Computed values

crystal; space group; system; functional; remark; result
N₂H₄ on O-precovered Ru(0001) (9.8 O/nm²); -; 1.02 nm² surface supercell; optB88-vdW//rev-vdW-DF2; the same calculation in rev-vdW-DF2 missed its lab check on clean surfaces; "energy of adsorption (negative = exothermic) -1.98 eV; ΔE_ads relative to the clean surface (positive = weaker adsorption) -0.30 eV"
isolated neutral P–W diatomic system; -; vs. Ecm, classical scattering on the repulsive part of V(r), lowest state found; scalar-relativistic MP2; "not checked against measurements; less sure, as one determinant describes the pair poorly"; "σMT(E = 100 eV) 3.98 Å²; σMT(E = 300 eV) 2.46 Å²; σMT(E = 1000 eV) 1.29 Å²"
MoO2Cl2 adsorbed on bare C54-TiSi2(001); -; coverage 0.64 per nm², intact; r2SCAN+rVV10; "partly dissociated, with a bond stretched by over 18%; the thin slab distorts; the surface is metastable, as it has a lower form; at best metastable, as a reacted form is lower in r2SCAN+rVV10"; "surface distortion energy 0.75 eV; deformation energy of the adsorbate 7.42 eV; interaction energy of adsorbate and substrate frozen in their adsorbed geometries -13.70 eV; nonlocal dispersion contribution to the adsorption energy -0.56 eV; change in zero-point vibrational energy on adsorption 0.00 eV; ω_max of the adsorbate (harmonic) 687 cm^-1"
cyclo[CH₂CH₂CH₂CHCH]* → cyclo[CH₂CH₂CHCHCH]* + H* on the Si-terminated (110) surface of Mo₃Si; -; -; RPBE//rev-vdW-DF2; -; apparent activation barrier, referenced to the gas-phase reactant 1.09 eV
amorphous Ga2O3; -; "Ga atom (neighbours O at 1.85, 1.86 and 1.88 Å; H at 1.59 Å; nearest metal Ga at 3.03 Å; 1.59 Å from the defect) at an O vacancy holding one H (charge -1; as H on metal; the missing O was bonded to 3 Ga; nearest metals Ga at 1.3 Å, Ga at 1.8 Å, Ga at 2.5 Å, Ga at 3.0 Å and Ga at 3.1 Å)"; r2SCAN meta-GGA; "not checked against measurements; a learned potential made the glass; metals trap two of the electrons, and in HSE06 such forms are almost never as stable as charge +1; without the cell's charged background, about 0.2 eV higher per unit of positive charge; with the core hole its sign may differ"; "initial-state ΔBE(Ga 1s) vs. the Ga mean in the defect-free film 0.47 eV; Ga 1s BE shift (initial state only, same atom, defective minus pristine) 0.26 eV"
a free-standing (110) film of 6 cation layers cut from tetragonal (P42/nmc) Hf0.5Zr0.5O2; -; indexed on a 3.6 × 3.6 × 5.2 Å cell, Hf and Zr in alternate planes, with 2 HCl taken up on each face per 26 Å² cell; one-shot HSE06 on r2SCAN+rVV10 orbitals and geometries; "not checked against measurements; it may have no barrier to the lower form; sensitive to the arrangement of H; only metastable; the k-mesh can miss a band edge"; EA (bulk band edge, mean of both faces) 3.55 eV
amorphous oxide with a metal composition of In:Ga:Zn = 10:1:1; -; O atom (bonded to 3 In and 1 Ga at 1.95 to 2.42 Å), sample 2, generated by quenching, no defect introduced; HSE06 on r2SCAN geometries; "such values missed their lab check; a learned potential made the glass"; ¹⁷O quadrupole coupling constant (C_Q) -2.02 MHz
F on O's site in amorphous InGaZnO4 of low density (5.53 g/cm³); -; at an O site originally bonded to Ga at 1.86 Å, Zn at 1.94 Å, In at 2.32 Å, In at 2.40 Å, Fermi level at the conduction band minimum, against ½F2 and ½O2; HSE06 (relaxed in HSE06); "a learned potential made the glass; not checked against measurements; one site in one model"; "charged-state formation energy (q = +1) -0.70 eV; charged-state formation energy (q = -1) 0.25 eV"
zinc-blende indium monophosphide; F-43m, cubic; As replacing In, charge +2, atom: In with 4 P at 2.54 to 2.65 Å, 4.2 Å from the defect; r2SCAN ΔSCF; "such values missed their lab check, which had only other elements; one k-point can split like atoms by about 0.3 eV"; "In 3d binding energy shift with respect to the pristine bulk 0.55 eV; initial-state term of ΔEB(In 3d) (defective minus perfect crystal) 0.56 eV; final-state contribution to the In 3d core-level shift relative to the perfect crystal -0.01 eV"
LaNi₄B; P6/mmm, hexagonal; r²SCAN geometry; HSE06 hybrid DFT; -; average carrier speed at the Fermi level 5.45 ×10⁵ m/s
NH₂O⁻-induced Si–Si cleavage of SiH(SiH₃)₂-SiH₃ in water (cluster model for Si); -; microsolvated by 3 extra waters, 1 mol/L etchant, associative route; ωB97M-V/SMD//B3LYP-D4; this method missed its lab check; "gas-phase electronic component of the free-energy barrier at 25 °C -52.7 kJ mol⁻¹; contribution of implicit solvation to the free energy of activation at 25 °C 69.7 kJ mol⁻¹; ΔZPE term of the free-energy barrier ΔG‡ at 25 °C -4.4 kJ mol⁻¹; thermal contribution to the activation enthalpy (excluding zero-point energy) at 25 °C 1.2 kJ mol⁻¹; entropy term (-TΔS) of the free energy barrier at 25 °C 51.4 kJ mol⁻¹"
bare, unpassivated (110) NiAl; -; Mo atom (bonded to O and 4 Cl, and to Ni of the surface) of intact adsorbed MoOCl4, adsorption density 1.08 nm⁻²; PBEsol ΔSCF on r2SCAN+rVV10 geometries; "its lab check passed, but had no case like this; may be in another magnetic state; its calibration, in a metal, may not carry over; at best metastable, as a reacted form is lower; less sure for a transition metal in a compound"; Mo 3d5/2 binding energy (referenced to the Fermi level, calibrated to one measured line) 228.90 eV